Na2B5C2N3 (space group C2/c); HSE06; calculated least direct gap 2.64 eV
Sc3IrO7 (011) surface (space group C222_1); r2SCAN+rVV10 (remark: the crystal distorts in a learned potential); semilocal electron affinity 5.53 eV; semilocal ionisation energy 5.96 eV
Ba3AlO3NH2 (space group Pnma); r2SCAN+rVV10; formation energy -2.13 eV/atom
Rb4NaVWO4F8 (space group Pmm2); r2SCAN+rVV10; volume 15.9 Å³/atom
Na8Mg9Al6SiP16 (space group P1); HSEsol; formation energy -0.70 eV/atom
Zn4Sb2Te3 (101) surface (space group I4_1/amd); r2SCAN+rVV10; surface energy 0.46 J/m2
Ni5RuAl3Te (space group P4/nmm); HSE06; net magnetic moment 0.07 μB/atom
NaAcS2 (space group R-3m); r2SCAN; bulk modulus 37 GPa
Ti2CO (space group P4/nmm); r2SCAN; net magnetic moment 0.00 μB/atom
BeAl2O4 (space group Pnma); HSE06; net magnetic moment 0.00 μB/atom
Ba2CdN2 (space group I4/mmm); r2SCAN; volume 24.1 Å³/atom
Ba3AlTe4Br (space group I4/mcm); r2SCAN+rVV10; density 5.35 g/cm³; energy above competing phases 1 meV/atom; cohesive energy 4.21 eV/atom
Ti4Al2Bi (space group P4/nmm); r2SCAN; volume 17.9 Å³/atom
Au8In7SnSe16 (space group P-4); HSEsol; formation energy -0.40 eV/atom
In18MoN20 (space group Pmn2_1); r2SCAN; shear modulus 51 GPa; Young's modulus 135 GPa
NiPtSi2 (101) surface (space group Pmn2_1), nonmagnetic calculation; r2SCAN; surface energy 1.42 J/m2
Sr2GeAs2 (space group Pmc2_1); r2SCANh; formation energy -0.93 eV/atom
Ba16CrV7F48 (space group P-1); r2SCAN+U; shear modulus 17 GPa; Young's modulus 46 GPa
V2Re (space group P-3m1), (01-11) surface; r2SCAN; surface energy 3.51 J/m2
YAH (YAlO3); an estimate of Ce³⁺'s light (r2SCAN+U ΔSCF and a learned potential's force constants, scaled to measurement); estimated energy of Ce³⁺'s 5d-4f emission 2.82 eV
Ti4Os5Ge (0001) surface (space group R-3m); r2SCAN; surface energy 2.74 J/m2
Nb2V2N5 (001) surface (space group I4_1/a); r2SCAN; work function 3.63 eV
ZrSi2N4 (space group P-3m1), neutral N vacancy (VN), N-rich; r2SCAN; formation energy 3.10 eV
ScHf2Ge4VSe12 (space group P3); r2SCAN+rVV10; density 5.77 g/cm³; energy above competing phases 56 meV/atom; cohesive energy 4.46 eV/atom; states at Fermi level 0.23 per eV per atom